Within r2SCAN, a (011)-oriented Sr2CdIrO6 surface (P21/c) (remark: may be polar) is found to have a surface formation energy of 1.26 J/m².

The (131) surface of HfZrCu (Fmmm) was studied in r2SCAN, where its surface formation energy equals 1.80 J/m².

a (211)-oriented ZnPt3O4 surface (P-43n) was studied in r2SCAN, where its surface formation energy equals 1.01 J/m².

a (0001)-oriented tin(II) selenide surface (P63mc) was studied in r2SCAN, where its surface formation energy equals 0.03 J/m².

a (110)-oriented LaBiO2S surface (Cmcm) was studied in r2SCAN, where its surface formation energy equals 0.80 J/m².

Within r2SCAN, a (010)-oriented CrB-type tantalum monoboride surface is found to have a surface formation energy of 3.39 J/m².

The (101) surface of ZnNiMnF6 (P42nm) was studied in r²SCAN+U, where its surface formation energy equals 0.79 J/m².

Within r2SCAN, the (101) surface of V3N (C2221) is found to have a surface formation energy of 2.73 J/m².

Within r2SCAN, a (112)-oriented Gd2Mn2Ni5Cu3 surface (Cmcm) is found to have a surface formation energy of 1.83 J/m².

The (131) surface of Zr6N5 (C2/m) was studied in r2SCAN, where its surface formation energy equals 1.56 J/m².

Within r2SCAN, a (10-11)-oriented Ti4SiAs3 surface (P-6m2) is found to have a surface formation energy of 1.32 J/m².

a (107)-oriented ZrCd2 surface (I4/mmm) was studied in PBEsol, where its surface formation energy equals 1.28 J/m².

The (01-11) surface of Y2Cu3Zn14 (R-3m) was studied in r2SCAN, where its surface formation energy equals 1.40 J/m².

a (10-1)-oriented YInO2F2 surface (P21) was studied in r2SCAN, where its surface formation energy equals 0.88 J/m².

a (10-11)-oriented PbSn2O6 surface (P321) was studied in r2SCAN, where its surface formation energy equals 1.28 J/m².

Within r2SCAN, a (111)-oriented ZnSc2O4 surface (Fd-3m) is found to have a surface formation energy of 1.56 J/m².

Within r²SCAN+rVV10, a (310)-oriented trifluorosulfonium tetrafluoroborate surface (I-4) (remark: perhaps lowered by a distortion) is found to have a surface formation energy of 0.06 J/m².

a (110)-oriented ZnBe3Se4 surface (I-42m) was studied in r²SCAN+rVV10, where its surface formation energy equals 0.66 J/m².

Within r2SCAN, the (105) surface of CrAlSi (I4mm) is found to have a surface formation energy of 1.85 J/m².

a (110)-oriented TlIn3P4 surface (P-43m) was studied in r²SCAN+rVV10, where its surface formation energy equals 0.79 J/m².

Within r2SCAN, a (01-15)-oriented Ca2Mg2Zn15 surface (R-3m) is found to have a surface formation energy of 0.99 J/m².

Within r2SCAN, the (11-1) surface of PtSnO4 (P2/c) is found to have a surface formation energy of 1.55 J/m².

Within r2SCAN, the (210) surface of GaAlBi2 (P-4m2) is found to have a surface formation energy of 0.48 J/m².

Within r²SCAN+rVV10, a (011)-oriented PbBi2Te2Se2 surface (Pnma) is found to have a surface formation energy of 0.40 J/m².

a (10-17)-oriented calcite-type scandium borate surface was studied in r2SCAN, where its surface formation energy equals 1.21 J/m².

Within r²SCAN+rVV10, a (10-11)-oriented TlBa6Ag3Te14 surface (P63/mcm) (remark: perhaps lowered by a distortion) is found to have a surface formation energy of 0.54 J/m².

Within r2SCAN, a (001)-oriented iron tetraboride surface (P42/nmc) (spin-restricted) is found to have a surface formation energy of 2.14 J/m².

a (10-1)-oriented Be3Al2GeSe4 surface (C2) was studied in r²SCAN+rVV10, where its surface formation energy equals 0.75 J/m².

Within r2SCAN, a (001)-oriented ZnI2Cl surface (C2) is found to have a surface formation energy of 0.13 J/m².

a (11-2)-oriented Bi8Zr3Ti5O28 surface (P1) was studied in r2SCAN, where its surface formation energy equals 0.76 J/m².

a (001)-oriented Bi7Pt10O24 surface (P1) was studied in PBEsol, where its surface formation energy equals 0.58 J/m².

a (10-11)-oriented MoTe3O9 surface (P31c) was studied in r²SCAN+rVV10, where its surface formation energy equals 0.65 J/m².